Relaxed structures from a DFT study of interstitial Zn at the Ga core of the 90° Shockley partial in GaSb (F-43m)

They can include metastable forms and reference structures, such as a clean host or a free molecule. Learned potentials proposed many of the starting structures, and made any amorphous part.

The defect in the dipole's cell (Ga288Sb288Zn, charge +2), relaxed in r2SCAN:
577
Lattice="21.2393 -21.3152 0.0118 23.7565 21.3152 -0.032 0 0 17.3492" pbc="T T T"
Sb 22.119 -18.21 0.015
Ga 24.591 -17.304 0.016
Sb 24.483 -14.651 0.009
Sb 16.973 -14.645 0.011
Ga 19.481 -13.757 0.013
Ga 26.945 -13.715 0.004
Sb 11.882 -11.106 0.023
Sb 19.444 -11.096 0.007
Ga 21.951 -10.213 0.003
Sb 21.986 -7.553 -0.001
Ga 24.492 -6.659 -0.005
Ga 31.918 -6.7 0.01
Ga 9.32 -6.626 0.032
Sb 31.968 -4.051 0.009
Sb 9.235 -3.946 0.02
Ga 4.13 -3.109 0.01
Ga 1.226 0.449 0.035
Ga 15.558 0.69 0.017
Sb 8.249 3.135 -0.003
Sb 38.35 3.056 0.004
Ga 25.385 4.015 -0.014
Ga 40.846 4.011 -0.009
Sb 33.098 6.598 0.021
Sb 18.052 6.685 -0.013
Sb 25.501 6.67 -0.009
Ga 28.026 7.548 -0.003
Ga 35.629 7.513 -0.006
Ga 20.548 7.557 -0.015
Sb 20.568 10.203 -0.006
Sb 28.066 10.212 -0.004
Ga 15.61 11.049 0.017
Ga 23.057 11.101 -0.013
Ga 30.585 11.097 0.013
Sb 23.02 13.757 -0.013
Sb 30.565 13.771 -0.001
Ga 18.055 14.571 -0.02
Ga 25.512 14.648 -0.013
Sb 25.397 17.305 -0.02
Ga 20.401 18.178 -0.018
Sb 3.774 -0.455 0.1
Ga 8.721 0.489 0.086
Ga 33.075 3.906 0.065
Sb 15.583 13.683 0.061
Ga 34.468 -3.263 0.184
Sb 34.989 -0.685 0.692
Ga 12.047 0.737 1.809
Sb 37.627 -0.662 1.916
Sb 13.214 -3.896 2.007
Ga 10.519 -1.888 1.971
Sb 30.62 -11.083 2.141
Ga 13.167 -6.586 2.117
Ga 15.823 -3.13 2.139
Sb 23.738 -0.451 2.137
Sb 31.107 -0.5 2.114
Ga 18.853 0.453 2.145
Ga 26.288 0.461 2.081
Ga 42.515 0.467 2.14
Sb 26.637 3.106 2.141
Sb 11.78 3.319 2.101
Ga 21.642 4 2.148
Ga 7.016 4.069 2.147
Ga 9.398 7.611 2.099
Sb 21.649 17.281 2.149
Ga 24.116 18.188 2.149
Sb 18.388 -18.199 2.179
Ga 20.876 -17.298 2.184
Sb 20.75 -14.647 2.177
Sb 28.179 -14.612 2.16
Ga 15.656 -13.806 2.18
Ga 23.24 -13.758 2.175
Sb 15.651 -11.117 2.172
Sb 23.199 -11.104 2.167
Ga 33.122 -10.282 2.153
Ga 10.621 -10.187 2.197
Ga 18.175 -10.224 2.179
Ga 25.686 -10.203 2.168
Sb 33.114 -7.659 2.158
Sb 25.715 -7.553 2.162
Sb 10.631 -7.49 2.194
Sb 18.216 -7.55 2.18
Ga 20.743 -6.671 2.169
Ga 28.207 -6.67 2.154
Sb 5.391 -3.99 2.207
Sb 20.872 -4.006 2.171
Sb 28.304 -4.016 2.153
Ga 38.005 -3.276 2.164
Ga 30.799 -3.156 2.179
Ga 7.901 -3.095 2.25
Ga 23.399 -3.1 2.156
Sb 16.305 -0.481 2.22
Ga 5.085 0.461 2.238
Sb 4.59 3.102 2.174
Sb 19.129 3.101 2.15
Ga 36.935 3.852 2.165
Ga 29.21 3.965 2.153
Ga 14.282 4.111 2.174
Sb 29.294 6.638 2.157
Sb 36.884 6.56 2.156
Sb 14.335 6.733 2.154
Sb 21.756 6.653 2.155
Ga 16.836 7.55 2.164
Ga 31.84 7.495 2.203
Ga 24.259 7.558 2.157
Sb 16.846 10.183 2.18
Sb 24.298 10.215 2.16
Sb 31.865 10.189 2.179
Ga 19.325 11.078 2.163
Ga 26.805 11.105 2.162
Sb 19.287 13.725 2.164
Sb 26.779 13.767 2.161
Ga 21.761 14.628 2.158
Ga 29.288 14.66 2.169
Sb 23.779 20.846 2.161
Ga 35.588 -6.816 2.27
Sb 34.289 3.006 2.288
Sb 35.561 -4.187 2.371
Sb 7.722 -0.374 2.417
Ga 33.552 0.441 2.606
Sb 12.706 -0.449 4.109
Sb 41.231 -0.471 4.245
Ga 29.876 0.447 4.233
Ga 38.655 0.446 4.199
Sb 16.969 -14.66 4.343
Sb 24.477 -14.658 4.344
Ga 19.48 -13.771 4.343
Ga 26.948 -13.76 4.344
Sb 19.448 -11.11 4.339
Sb 26.902 -11.118 4.333
Ga 14.395 -10.183 4.335
Ga 21.954 -10.223 4.336
Ga 29.38 -10.243 4.317
Sb 21.991 -7.564 4.33
Sb 29.38 -7.614 4.322
Sb 14.414 -7.489 4.315
Ga 31.881 -6.848 4.326
Ga 24.492 -6.662 4.327
Ga 16.959 -6.631 4.345
Sb 31.883 -4.233 4.322
Sb 24.613 -4.006 4.319
Ga 12.077 -3.107 4.281
Ga 19.626 -3.099 4.331
Ga 27.116 -3.107 4.316
Sb 27.388 -0.454 4.29
Ga 1.256 0.455 4.327
Ga 22.518 0.454 4.32
Sb 15.451 3.135 4.311
Sb 22.859 3.101 4.314
Sb 30.435 3.061 4.35
Sb 38.319 3.089 4.318
Ga 17.949 4.005 4.328
Ga 25.391 4.004 4.309
Ga 40.842 3.997 4.307
Ga 10.597 4.197 4.333
Sb 18.035 6.65 4.333
Sb 25.509 6.666 4.319
Sb 10.628 6.802 4.276
Ga 20.529 7.537 4.325
Ga 35.629 7.493 4.336
Ga 13.122 7.601 4.33
Ga 28.035 7.552 4.321
Sb 13.119 10.223 4.33
Sb 20.559 10.185 4.327
Sb 28.079 10.223 4.326
Ga 23.046 11.091 4.33
Ga 30.603 11.121 4.338
Sb 23.009 13.745 4.328
Sb 30.601 13.808 4.335
Ga 18.055 14.592 4.342
Ga 25.499 14.635 4.328
Sb 25.37 17.29 4.326
Ga 20.41 18.194 4.313
Sb 22.126 -18.21 4.351
Ga 24.596 -17.306 4.359
Sb 11.882 -11.122 4.359
Ga 9.373 -6.565 4.378
Sb 39.218 -4.077 4.358
Sb 17.056 -3.953 4.356
Sb 9.369 -3.854 4.414
Ga 4.09 -3.12 4.372
Sb 3.773 -0.459 4.353
Sb 19.951 -0.447 4.372
Ga 15.186 0.499 4.408
Sb 8.177 3.22 4.351
Sb 33.091 6.586 4.404
Ga 15.619 11.033 4.359
Sb 15.603 13.658 4.401
Ga 34.292 -3.291 4.536
Ga 33.058 3.891 4.463
Ga 8.791 0.656 4.718
Sb 33.806 -0.697 5.061
Ga 11.038 0.663 5.805
Sb 31.155 -0.672 6.252
Sb 37.672 -0.509 6.432
Ga 42.497 0.45 6.418
Sb 11.806 3.158 6.401
Sb 18.359 -18.213 6.512
Ga 20.855 -17.315 6.517
Sb 20.738 -14.661 6.515
Sb 28.176 -14.61 6.528
Ga 15.705 -13.758 6.512
Ga 23.23 -13.772 6.514
Sb 15.677 -11.088 6.498
Sb 23.189 -11.117 6.507
Sb 30.619 -11.075 6.492
Ga 10.623 -10.196 6.531
Ga 18.196 -10.211 6.504
Ga 25.675 -10.22 6.5
Ga 33.114 -10.25 6.513
Sb 25.698 -7.572 6.497
Sb 33.11 -7.625 6.521
Sb 10.633 -7.501 6.542
Sb 18.234 -7.547 6.495
Ga 20.756 -6.666 6.494
Ga 28.188 -6.705 6.492
Ga 13.171 -6.597 6.509
Sb 28.256 -4.065 6.491
Sb 5.406 -4.019 6.524
Sb 20.884 -4.007 6.484
Sb 13.233 -3.903 6.54
Ga 30.746 -3.272 6.47
Ga 37.964 -3.174 6.506
Ga 23.409 -3.103 6.486
Ga 15.823 -3.03 6.549
Sb 23.738 -0.454 6.481
Ga 26.252 0.478 6.471
Sb 4.578 3.111 6.523
Sb 19.132 3.089 6.496
Sb 26.613 3.119 6.489
Ga 14.284 4.034 6.487
Ga 21.644 3.99 6.485
Ga 29.166 4.001 6.487
Ga 37.042 3.98 6.525
Ga 7.015 4.07 6.545
Sb 21.756 6.648 6.492
Sb 36.951 6.647 6.503
Sb 14.325 6.673 6.482
Sb 29.277 6.663 6.5
Ga 16.816 7.532 6.506
Ga 24.26 7.545 6.489
Ga 31.816 7.533 6.54
Ga 9.401 7.613 6.468
Sb 16.841 10.17 6.526
Sb 24.297 10.203 6.494
Sb 31.856 10.213 6.517
Ga 19.326 11.058 6.497
Ga 26.803 11.088 6.496
Sb 19.298 13.702 6.496
Sb 26.768 13.749 6.495
Ga 21.762 14.639 6.495
Ga 29.272 14.637 6.501
Sb 21.65 17.296 6.49
Ga 24.119 18.201 6.495
Sb 23.808 20.863 6.464
Ga 35.597 -6.803 6.574
Sb 35.568 -4.174 6.643
Ga 7.889 -3.061 6.555
Sb 7.328 -0.442 6.631
Ga 18.692 0.45 6.558
Ga 4.849 0.452 6.57
Sb 34.521 3.056 6.632
Sb 16.094 -0.367 6.724
Ga 35.244 0.486 6.942
Sb 11.042 -0.427 8.268
Ga 30.14 0.449 8.531
Ga 11.7 -3.024 8.577
Sb 20.029 -0.471 8.643
Sb 27.553 -0.456 8.571
Sb 41.397 -0.471 8.629
Ga 38.912 0.43 8.552
Ga 22.538 0.458 8.636
Sb 30.471 3.09 8.628
Ga 10.668 4.105 8.584
Sb 10.638 6.728 8.613
Ga 13.121 7.571 8.646
Sb 22.11 -18.213 8.692
Ga 24.578 -17.308 8.695
Sb 16.975 -14.651 8.686
Sb 24.478 -14.653 8.685
Ga 19.483 -13.763 8.686
Ga 26.94 -13.716 8.681
Sb 11.882 -11.113 8.703
Sb 19.447 -11.102 8.677
Sb 26.914 -11.075 8.673
Ga 14.407 -10.217 8.673
Ga 21.953 -10.215 8.674
Ga 29.398 -10.186 8.656
Sb 21.99 -7.555 8.667
Sb 14.45 -7.539 8.652
Sb 29.422 -7.548 8.665
Ga 16.987 -6.666 8.666
Ga 24.494 -6.659 8.666
Ga 31.918 -6.7 8.682
Ga 9.299 -6.642 8.705
Sb 31.968 -4.05 8.682
Sb 39.207 -4.104 8.652
Sb 9.205 -3.976 8.716
Sb 17.119 -4.002 8.659
Sb 24.618 -3.998 8.658
Ga 4.136 -3.11 8.707
Ga 19.668 -3.118 8.66
Ga 27.125 -3.095 8.655
Ga 1.225 0.446 8.714
Sb 8.258 3.11 8.673
Sb 22.86 3.103 8.656
Sb 38.351 3.054 8.679
Sb 15.523 3.237 8.666
Ga 33.073 3.904 8.739
Ga 25.384 4.012 8.659
Ga 40.848 4.007 8.666
Ga 18.001 4.064 8.66
Sb 33.096 6.597 8.696
Sb 18.069 6.692 8.669
Sb 25.499 6.667 8.664
Ga 28.023 7.544 8.672
Ga 35.628 7.508 8.671
Ga 20.554 7.568 8.662
Sb 13.121 10.193 8.652
Sb 20.574 10.212 8.67
Sb 28.061 10.206 8.672
Ga 15.607 11.05 8.694
Ga 23.061 11.107 8.663
Ga 30.579 11.086 8.689
Sb 15.583 13.684 8.736
Sb 23.021 13.761 8.664
Sb 30.551 13.756 8.677
Ga 18.055 14.573 8.656
Ga 25.512 14.65 8.666
Sb 25.4 17.307 8.662
Ga 20.401 18.179 8.66
Sb 3.767 -0.455 8.784
Ga 8.574 0.434 8.779
Ga 34.468 -3.262 8.858
Ga 14.941 0.681 8.981
Sb 34.99 -0.684 9.367
Ga 12.664 0.674 10.017
Sb 37.628 -0.662 10.59
Sb 13.232 -3.872 10.678
Ga 26.301 0.463 10.747
Sb 11.877 3.162 10.706
Sb 28.18 -14.618 10.83
Sb 15.655 -11.127 10.847
Sb 23.198 -11.103 10.843
Sb 30.618 -11.081 10.813
Ga 33.119 -10.277 10.826
Ga 18.179 -10.232 10.847
Ga 25.684 -10.201 10.843
Sb 33.112 -7.655 10.833
Sb 18.224 -7.561 10.843
Sb 25.713 -7.55 10.837
Ga 20.749 -6.676 10.838
Ga 28.204 -6.663 10.831
Ga 13.175 -6.566 10.775
Sb 20.887 -4.012 10.832
Sb 28.301 -4.01 10.828
Ga 38.003 -3.276 10.84
Ga 15.86 -3.062 10.795
Ga 23.409 -3.101 10.825
Sb 23.759 -0.452 10.79
Sb 31.102 -0.499 10.786
Sb 16.433 -0.445 10.845
Ga 18.921 0.449 10.834
Ga 42.522 0.466 10.822
Sb 4.583 3.098 10.849
Sb 19.159 3.102 10.823
Sb 26.64 3.108 10.815
Ga 36.934 3.85 10.841
Ga 21.655 4.005 10.827
Ga 29.211 3.967 10.828
Ga 7.011 4.06 10.799
Ga 14.282 4.164 10.786
Sb 29.296 6.64 10.832
Sb 36.884 6.558 10.832
Sb 21.766 6.658 10.83
Sb 14.352 6.768 10.832
Ga 9.398 7.613 10.765
Ga 16.848 7.57 10.836
Ga 24.265 7.563 10.833
Sb 24.304 10.22 10.835
Ga 19.333 11.09 10.838
Ga 26.809 11.112 10.838
Sb 19.292 13.733 10.84
Sb 26.786 13.773 10.837
Ga 21.765 14.635 10.834
Ga 29.293 14.673 10.848
Sb 21.651 17.286 10.826
Ga 24.118 18.191 10.829
Sb 23.789 20.85 10.848
Sb 18.386 -18.2 10.857
Ga 20.873 -17.299 10.862
Sb 20.749 -14.648 10.854
Ga 15.658 -13.813 10.855
Ga 23.238 -13.757 10.85
Ga 10.623 -10.175 10.873
Sb 10.636 -7.476 10.866
Ga 35.587 -6.814 10.945
Sb 5.451 -3.977 10.879
Ga 30.798 -3.156 10.854
Ga 7.958 -3.038 10.929
Ga 5.067 0.457 10.937
Ga 31.841 7.499 10.879
Sb 16.856 10.198 10.855
Sb 31.868 10.194 10.855
Sb 35.559 -4.185 11.046
Sb 34.287 3.005 10.962
Sb 7.653 -0.375 11.102
Ga 33.548 0.44 11.28
Sb 12.691 -0.385 12.54
Ga 12.1 -2.995 12.906
Sb 41.228 -0.47 12.921
Ga 29.874 0.447 12.909
Ga 38.654 0.446 12.874
Sb 15.456 3.114 12.917
Ga 10.647 4.149 12.876
Sb 10.643 6.768 12.915
Sb 22.126 -18.209 13.03
Ga 24.597 -17.304 13.029
Sb 16.969 -14.66 13.02
Sb 24.476 -14.657 13.02
Ga 19.479 -13.77 13.019
Ga 26.948 -13.761 13.01
Sb 11.882 -11.117 13.033
Sb 19.446 -11.109 13.015
Sb 26.902 -11.117 13.007
Ga 14.396 -10.18 13.001
Ga 21.953 -10.222 13.011
Ga 29.379 -10.241 12.988
Sb 21.99 -7.563 13.006
Sb 29.377 -7.612 12.997
Sb 14.419 -7.489 12.973
Ga 31.879 -6.848 13.002
Ga 24.491 -6.66 13.003
Ga 16.968 -6.648 13.003
Ga 9.39 -6.508 13.043
Sb 31.88 -4.232 12.998
Sb 39.216 -4.076 13.033
Sb 17.083 -3.979 12.987
Sb 24.613 -4.004 12.996
Sb 9.424 -3.795 13.05
Ga 4.113 -3.12 13.033
Ga 19.649 -3.112 12.995
Ga 27.115 -3.103 12.995
Sb 20.066 -0.468 13.013
Sb 27.385 -0.451 12.967
Ga 1.265 0.457 13.022
Ga 15.172 0.459 12.958
Ga 22.595 0.456 12.995
Sb 22.876 3.107 12.991
Sb 30.435 3.062 13.025
Sb 38.318 3.089 12.994
Sb 8.196 3.234 13.001
Ga 17.942 3.998 12.98
Ga 25.402 4.011 12.988
Ga 40.841 3.997 12.985
Sb 18.042 6.647 13
Sb 25.518 6.673 12.994
Ga 20.532 7.538 12.995
Ga 35.629 7.498 13.011
Ga 13.119 7.618 12.989
Ga 28.042 7.561 12.996
Sb 13.115 10.235 13.005
Sb 20.563 10.187 13
Sb 28.089 10.233 13
Ga 15.618 11.037 13.031
Ga 23.05 11.094 13.004
Ga 30.613 11.138 13.013
Sb 23.014 13.748 13.003
Sb 30.623 13.828 13.007
Ga 18.054 14.594 13.017
Ga 25.504 14.64 13.002
Sb 25.385 17.295 12.997
Ga 20.407 18.195 12.988
Sb 3.784 -0.458 13.058
Ga 33.057 3.893 13.138
Sb 33.091 6.588 13.08
Sb 15.603 13.661 13.075
Ga 34.29 -3.29 13.212
Ga 8.755 0.664 13.359
Sb 33.802 -0.697 13.736
Ga 11.079 0.767 14.269
Sb 31.151 -0.672 14.928
Sb 11.802 3.213 15.033
Sb 13.238 -3.878 15.145
Ga 30.744 -3.272 15.147
Sb 37.668 -0.51 15.106
Ga 42.491 0.452 15.096
Ga 14.279 4.048 15.053
Sb 14.329 6.685 15.139
Ga 9.412 7.598 15.105
Sb 23.799 20.862 15.143
Sb 18.36 -18.211 15.19
Ga 20.856 -17.312 15.195
Sb 20.737 -14.657 15.192
Sb 28.182 -14.603 15.196
Ga 15.703 -13.751 15.187
Ga 23.23 -13.769 15.189
Sb 15.673 -11.08 15.172
Sb 23.187 -11.114 15.184
Sb 30.625 -11.087 15.155
Ga 10.625 -10.173 15.201
Ga 18.194 -10.209 15.18
Ga 25.675 -10.22 15.174
Ga 33.114 -10.248 15.189
Sb 25.696 -7.572 15.174
Sb 33.109 -7.624 15.199
Sb 10.645 -7.473 15.205
Sb 18.23 -7.546 15.17
Ga 35.596 -6.803 15.249
Ga 20.754 -6.67 15.173
Ga 28.187 -6.707 15.168
Ga 13.184 -6.561 15.153
Sb 28.254 -4.065 15.169
Sb 5.428 -4.005 15.188
Sb 20.886 -4.011 15.163
Ga 37.962 -3.174 15.181
Ga 7.925 -3.062 15.195
Ga 15.832 -3.133 15.179
Ga 23.412 -3.103 15.167
Sb 16.273 -0.476 15.157
Sb 23.758 -0.455 15.176
Ga 18.837 0.45 15.17
Ga 26.266 0.48 15.16
Sb 4.592 3.116 15.191
Sb 19.135 3.097 15.154
Sb 26.619 3.122 15.168
Ga 21.651 3.998 15.159
Ga 29.171 4.005 15.164
Ga 37.041 3.982 15.2
Ga 7.029 4.082 15.191
Sb 36.951 6.649 15.177
Sb 21.761 6.654 15.164
Sb 29.282 6.668 15.175
Ga 16.821 7.539 15.164
Ga 31.819 7.541 15.215
Ga 24.267 7.551 15.164
Sb 16.843 10.175 15.197
Sb 24.303 10.208 15.169
Sb 31.862 10.222 15.191
Ga 19.328 11.059 15.169
Ga 26.81 11.096 15.17
Sb 19.299 13.702 15.17
Sb 26.78 13.758 15.168
Ga 21.763 14.639 15.168
Ga 29.287 14.65 15.169
Sb 21.652 17.296 15.161
Ga 24.12 18.201 15.162
Sb 35.567 -4.174 15.318
Sb 7.404 -0.437 15.335
Ga 4.9 0.463 15.263
Sb 34.52 3.057 15.307
Ga 35.241 0.486 15.616
Sb 11.324 -0.346 16.862
Zn 11.795 -3.048 17.177
Ga 30.143 0.45 17.211
Ga 38.905 0.43 17.226
Ga 10.645 4.139 17.216
Sb 26.917 -11.075 17.346
Ga 14.404 -10.202 17.346
Ga 29.404 -10.199 17.324
Sb 29.425 -7.557 17.337
Sb 14.438 -7.521 17.317
Ga 16.98 -6.673 17.346
Sb 39.207 -4.106 17.325
Sb 17.112 -4.008 17.337
Sb 24.615 -3.999 17.34
Ga 19.664 -3.125 17.338
Ga 27.124 -3.096 17.334
Sb 20.024 -0.476 17.332
Sb 27.556 -0.457 17.259
Sb 41.388 -0.473 17.302
Ga 22.54 0.458 17.325
Sb 22.857 3.103 17.332
Sb 30.474 3.09 17.304
Sb 15.446 3.279 17.304
Ga 17.99 4.05 17.324
Sb 10.636 6.754 17.279
Ga 13.126 7.566 17.311
Sb 13.125 10.189 17.327
